Simulation summary

crystal	space group	method	hole effective mass along the b axis [m_e]	hole effective mass along the c axis [m_e]	hole effective mass perpendicular to the bc plane [m_e]
Sr2MgWO6	C2/m	r²SCAN	1.6	1.7	6.8